First-principles data

r2SCAN+rVV10 predicts that tetragonal InCuNi$_{2}$ (P4/mmm) has an electronic DOS in a window of about ±0.2 eV centered on the Fermi energy of 0.333 states/eV per atom and a mean magnitude of the group velocity on the Fermi surface of 4.592 10⁵ m/s. revTPSS gives tetragonal IrLaAs (I4$_{1}$md) (+2% (100) biaxial strain, out-of-plane dimension fixed) an electronic DOS in a window of about ±0.2 eV centered on the Fermi energy of 0.581 states/eV per atom. r2SCAN predicts that cubic NiCu$_{3}$ (Pm$\bar{3}$m) (using the Cu$_{3}$Al cell parameters) has an electronic DOS in a window of about ±0.2 eV centered on the Fermi energy of 0.559 states/eV per atom, a mean magnitude of the group velocity on the Fermi surface of 4.152 10⁵ m/s and a largest local magnetic moment (spin contribution) of 0.000 μ_B. optB88-vdW gives orthorhombic YCaC$_{4}$ (Cmmm) an electronic DOS in a window of about ±0.2 eV centered on the Fermi energy of 0.155 states/eV per atom.